Simulation summary

| crystal | symmetry | case | measured | functional | result |
|---|---|---|---|---|---|
| HfFe8Al4 | I4/mmm | - | - | DFT-r2SCAN | crystallographic density Dx 7.00 g/cm^3; crystal binding energy relative to isolated atoms 4.66 eV/atom; DOS at EF 0.52 per eV per atom |
| magnesioferrite (magnesium ferrite) | - | - | density = 4.52 g/cm³ (spinel, given as specific gravity) | r2SCAN+U | crystallographic density Dx 4.38 g/cm^3; decomposition energy ΔEd (compound minus competing phases) 44 meV/atom |
| SrZnOsO5 | C2/c | - | - | DFT-r2SCAN | crystallographic density Dx 6.63 g/cm^3; crystal binding energy relative to isolated atoms 5.02 eV/atom; DOS at EF 0.222 per eV per atom |
| Ti2Ta2AlC3 | P63/mmc | - | - | DFT-r2SCAN | crystallographic density Dx 8.63 g/cm^3; decomposition energy ΔEd (compound minus competing phases) 31 meV/atom; DOS at EF 0.53 per eV per atom |
| SrNi2As2 | I4/mmm | - | - | BEEF-vdW | crystallographic density Dx 6.34 g/cm^3; DOS at EF 0.65 per eV per atom |
| Bi3AlO6 | R-3 | - | - | r2SCAN+D4 | crystallographic density Dx 9.03 g/cm^3 |
| PdO2 | Pbcn | - | PdO2 (rutile, P42/mnm): density = 7.44 g/cm³ (powder, pycnometric) | DFT-PBE | crystallographic density Dx 7.10 g/cm^3; decomposition energy ΔEd (compound minus competing phases) 52 meV/atom; crystal binding energy relative to isolated atoms 3.63 eV/atom |
| Sm3Lu3MoTe2 | Amm2 | - | - | DFT-r2SCAN | crystallographic density Dx 8.80 g/cm^3; decomposition energy ΔEd (compound minus competing phases) 83 meV/atom; DOS at EF 0.75 per eV per atom |
| Ti2RePd | P4/mmm | - | - | DFT-PBE | crystallographic density Dx 10.39 g/cm^3; crystal binding energy relative to isolated atoms 6.08 eV/atom; DOS at EF 0.81 per eV per atom |
| P5Te | C2/m | - | - | r2SCAN+rVV10 | crystallographic density Dx 3.47 g/cm^3; decomposition energy ΔEd (compound minus competing phases) 127 meV/atom; crystal binding energy relative to isolated atoms 3.25 eV/atom; DOS at EF 0.08 per eV per atom |
| Cs3Rb2Au5 | C2/m | - | - | DFT-PBE | crystallographic density Dx 4.29 g/cm^3; decomposition energy ΔEd (compound minus competing phases) 54 meV/atom; crystal binding energy relative to isolated atoms 2.14 eV/atom |
| A15 Ta3Sb | - | - | - | DFT-r2SCAN | crystallographic density Dx 15.08 g/cm^3; crystal binding energy relative to isolated atoms 6.77 eV/atom; DOS at EF 0.30 per eV per atom |
| LiNi2NbO6 | R3 | - | - | DFT-r2SCAN | crystallographic density Dx 5.32 g/cm^3; decomposition energy ΔEd (compound minus competing phases) 95 meV/atom; crystal binding energy relative to isolated atoms 5.28 eV/atom |
| LiCaN | Pnma | - | - | r2SCAN+rVV10 | crystallographic density Dx 2.41 g/cm^3; decomposition energy ΔEd (compound minus competing phases) -41 meV/atom; crystal binding energy relative to isolated atoms 3.69 eV/atom |
| V2ReRh9 | R3m | - | - | DFT-r2SCAN | crystallographic density Dx 12.37 g/cm^3; crystal binding energy relative to isolated atoms 5.81 eV/atom; DOS at EF 0.72 per eV per atom |
| RbNaS | P4/nmm | - | - | r2SCAN+rVV10 | crystallographic density Dx 2.86 g/cm^3; decomposition energy ΔEd (compound minus competing phases) -48 meV/atom; crystal binding energy relative to isolated atoms 2.98 eV/atom |
| PrIrPtB | P3212 | treated as non-magnetic | - | DFT-PBE | crystallographic density Dx 13.02 g/cm^3; DOS at EF 0.60 per eV per atom |
| SnP2S | Pmn21 | - | - | r2SCAN+rVV10 | crystallographic density Dx 4.00 g/cm^3; decomposition energy ΔEd (compound minus competing phases) 66 meV/atom; crystal binding energy relative to isolated atoms 3.60 eV/atom |
| FeRuSb | F-43m | - | - | DFT-r2SCAN | crystallographic density Dx 8.54 g/cm^3; decomposition energy ΔEd (compound minus competing phases) 132 meV/atom; crystal binding energy relative to isolated atoms 4.51 eV/atom; DOS at EF 0.29 per eV per atom |
| TbIrGe2 | Immm | - | - | DFT-r2SCAN | crystallographic density Dx 10.86 g/cm^3; decomposition energy ΔEd (compound minus competing phases) -32 meV/atom; DOS at EF 0.28 per eV per atom |
| dimanganese trioxide | C2/c | - | Mn2O3 (Ia-3): cohesive energy = 2267.9 kJ/mol (298.15 K, atomisation enthalpy at 298 K); Mn2O3 (bixbyite, Ia-3): density = 5.027 g/cm³ (X-ray density from cell volume, diffraction) | r2SCAN+rVV10 | crystallographic density Dx 5.19 g/cm^3; decomposition energy ΔEd (compound minus competing phases) 25 meV/atom; crystal binding energy relative to isolated atoms 5.19 eV/atom |
| Ba2ZnIrO6 | Fm-3m | - | - | DFT-r2SCAN | crystallographic density Dx 7.86 g/cm^3; decomposition energy ΔEd (compound minus competing phases) -23 meV/atom; crystal binding energy relative to isolated atoms 4.98 eV/atom |
| Li3Nb4O8 | P2/m | - | - | DFT-r2SCAN | crystallographic density Dx 5.58 g/cm^3; decomposition energy ΔEd (compound minus competing phases) 46 meV/atom; crystal binding energy relative to isolated atoms 6.14 eV/atom; DOS at EF 0.12 per eV per atom |
| CsSbP2S6 | P21 | - | - | DFT-PBE | crystallographic density Dx 2.83 g/cm^3; decomposition energy ΔEd (compound minus competing phases) -20 meV/atom; crystal binding energy relative to isolated atoms 3.38 eV/atom |